{"compound": "Li2AuInCl6", "space_group": "R3", "method": "PBEsol", "V/N [Å^3/atom]": 21}